Computed values

DFT (PBE) gives Sn replacing vanadium (4-fold site) in V3C2F [P-4m2, #115] (16.7% Sn doping) a D(E) averaged from about 0.4 eV below to about 0.4 eV above E_F of 0.717 states/eV per atom, a spin polarisation in the vicinity of the Fermi level of 27.27 %, a cell spin magnetic moment of 3.113 μ_B and a largest local magnetic moment (spin contribution) of 1.010 μ_B.